hexagonal BiSbTe₄ (P6̄m2); PBE+D3(BJ); formation energy 0.05 eV per atom
hexagonal TaReS₄ (P6̄m2); DFT-PBE (remark: doubtful: it includes the strain energy of another functional's geometry); formation energy -0.74 eV per atom
WNbSe3Te (P3m1); rev-vdW-DF2; formation energy -0.58 eV per atom
orthorhombic HfZrO₄ (Pmmn); PW91; formation energy -3.53 eV per atom
tetragonal LiMgP (P4/nmm); DFT-PBE; formation energy -0.65 eV per atom
trigonal ZrSiC₂ (P3m1); DFT-PBEsol (remark: doubtful: it includes the strain energy of another functional's geometry); formation energy 0.01 eV per atom
hexagonal PbBi (P6̄m2); LAK; formation energy 0.16 eV per atom
Ga2SbAs (P3m1), P3m1 order with 38% unlike pairs; PET-OMat-S+D3(BJ) (machine-learned potential); formation energy -0.15 eV per atom
orthorhombic LaBa₂NbO₆ (Amm2); SevenNet-0+D3(BJ) (machine-learned potential); formation energy -2.99 eV per atom
monoclinic ScInN₂ (C2/m); DFT-PBE; formation energy -0.75 eV per atom
tetragonal ScAlO₃ (I4/mcm); DFT-PBE; formation energy -3.06 eV per atom
MgTi2CrO6 (P1); PBE+U; formation energy -3.12 eV per atom